First-principles data

With r2SCAN, we obtain for an O atom (bonded to 2 Ga and 1 Zn; 3.32 Å from the defect) at an O vacancy holding two H (charge 0; as two H on metals; the missing O was bonded to 1 Ga and 2 Zn; nearest metals Ga at 1.8 Å, Zn at 2.0 Å, Zn at 2.1 Å, Zn at 2.8 Å and Zn at 3.7 Å) in non-crystalline Ga-Zn oxide of metal composition Ga:Zn = 1:1 (remark: such values missed their lab check; a learned potential made the glass) a ¹⁷O quadrupolar coupling constant C_Q of -4.43 MHz and an electric-field-gradient (EFG) asymmetry η of 0.75. Calculations on an O atom (bonded to 2 In, 1 Ga and 1 Zn; 3.29 Å from the defect) at interstitial H (charge -1; as a hydroxyl; nearest metals In at 2.5 Å, In at 2.7 Å, In at 2.8 Å, Ga at 2.8 Å and Ga at 2.9 Å) in amorphous In-Ga-Zn-O (In:Ga:Zn = 10:1:1) with HSE06 on r²SCAN geometries (remark: such values missed their lab check; a learned potential made the glass; it may ionize in a larger cell; metals trap two of the electrons, and in HSE06 such forms are almost never as stable as charge +1) yield a ¹⁷O quadrupolar coupling constant C_Q of -3.48 MHz.